Calculated properties

TASK gives a thin film exposing the (110) face of I3InMn (about 8 Å thick (on the ordered crystal's own axes), with Br for the outermost I) a magnetic moment of 1.00 μB per atom. LDA gives NiC2N2Se2 (space group C2/m) a formation energy of 0.36 eV per atom. r2SCAN gives AgCl3K (space group C2/c, #15) a mean distance from K to its 8 nearest neighbours of 3.282 Å. HSE06 predicts that the (100) facet of K2S3 (space group Cmc21, #36) (7.2 Å film) has an ionization energy of 5.20 eV. HSE06 gives a substitutional Hf impurity at the Nb site in Al2NbTi (space group P4/mmm, #123) (1 in 8) a substitution energy of 0.15 eV. r2SCAN+D3(BJ)-ATM predicts that a substitutional Ca impurity at the Cu site in Cu2I4Zn (space group I-42m, #121) (1 in 10) (remark: doubtful) has a substitution energy of -1.34 eV. PBEsol gives neutral antisite Ga on the Pt sublattice (site 1 of 3) in Ca2GaPt4Zn3 (space group P-4m2, #115) (30-atom cell) a density of states within about 0.4 eV of the Fermi level of 0.376 states/eV per atom. r2SCAN gives the (100) facet of ordered In0.8Ga0.2As0.8Sb0.2 (space group I-4m2, #119) (8.6 Å film) a surface energy of 0.51 J/m². HSE06 predicts that a substitutional S impurity at the Se site in Pd3Se2 (space group R3, #146) (1 in 14) has a density of states within about 0.4 eV of the Fermi level of 0.293 states/eV per atom. PBEsol predicts that the neutral Sc vacancy (site 3 of 5) in Al3Sc12Zr (space group P4/mmm, #123) (32-atom cell) has a density of states within about 0.4 eV of the Fermi level of 1.296 states/eV per atom. rev-vdW-DF2 predicts that a two-dimensional structure of BiHfTe (space group R-3m, #166) (1 layer) (remark: doubtful) has a work function of 4.76 eV. MS0 predicts that a neutral Mo-on-W antisite (next to 6 Nb and 2 W) in Nb3W3Mo2 (space group R-3m) (32-atom cell, from the pure elements) (remark: doubtful: it includes the strain energy of another functional's geometry) has a formation energy of -0.12 eV. r2SCAN predicts that Hf5N6Y (space group C2/m, #12) has a formation energy of -1.90 eV per atom. r2SCAN predicts that a substitutional W impurity at the Ti site in GeNTi2 (space group P63/mmc, #194) (1 in 16) has a lattice constant a of 3.040 Å, a lattice constant c of 12.76 Å, a mean distance from the doped site to its 3 nearest neighbours of 2.154 Å and a change in volume per atom of 0.156 %. PBEsol gives the (11-20) surface of Fe2Co3Ni2 (space group R3m) (3.7 Å film) a work function of 4.43 eV. r2SCAN gives S2Se6TaW3 (space group P-6m2, #187) a density of states within about 0.4 eV of the Fermi level of 0.170 states/eV per atom.